Computed values

V2AlC [P63/mmc], B bound to the Al vacancy
functional: r²SCAN+rVV10 on rescaled r²SCAN geometries
remark: not checked against measurements
common logarithm of the vacancy content per matrix atom that puts half of the B in B–vacancy complexes at 100 °C: -38.8
common logarithm of the vacancy content per matrix atom that puts half of the B in B–vacancy complexes at 400 °C: -22.3
common logarithm of the vacancy content per matrix atom that puts half of the B in B–vacancy complexes at 800 °C: -14.6

Ta2AlC [P63/mmc], B bound to the Al vacancy
functional: r2SCAN meta-GGA
remark: not checked against measurements; the lowest interstitial has a host atom off its site, which may take a high barrier to reach; in the undisturbed crystal it would dissolve less, bind to vacancies more strongly and perhaps move faster
common logarithm of the vacancy content per matrix atom that puts half of the B in B–vacancy complexes at 100 °C: -18.6
common logarithm of the vacancy content per matrix atom that puts half of the B in B–vacancy complexes at 400 °C: -11.0
common logarithm of the vacancy content per matrix atom that puts half of the B in B–vacancy complexes at 800 °C: -7.5

TiSi2 [Cmcm], B trapped at a vacancy of Si, the lowest of the inequivalent Si sites
functional: PBEsol on rescaled r²SCAN geometries
remark: not checked against measurements
common logarithm of the vacancy content per matrix atom that puts half of the B in B–vacancy complexes at 100 °C: -40.0
common logarithm of the vacancy content per matrix atom that puts half of the B in B–vacancy complexes at 400 °C: -22.6
common logarithm of the vacancy content per matrix atom that puts half of the B in B–vacancy complexes at 800 °C: -14.6

W [Pm-3n], B bound to a monovacancy, the lowest of the inequivalent W sites
functional: r2SCAN meta-GGA
remark: not checked against measurements
common logarithm of the vacancy content per matrix atom that puts half of the B in B–vacancy complexes at 100 °C: -43.3
common logarithm of the vacancy content per matrix atom that puts half of the B in B–vacancy complexes at 400 °C: -24.0
common logarithm of the vacancy content per matrix atom that puts half of the B in B–vacancy complexes at 800 °C: -15.1

ScAl [Pm-3m], B trapped at a vacancy of Al
functional: r2SCAN meta-GGA
remark: not checked against measurements
common logarithm of the vacancy content per matrix atom that puts half of the B in B–vacancy complexes at 100 °C: -10.3
common logarithm of the vacancy content per matrix atom that puts half of the B in B–vacancy complexes at 400 °C: -6.1
common logarithm of the vacancy content per matrix atom that puts half of the B in B–vacancy complexes at 800 °C: -4.2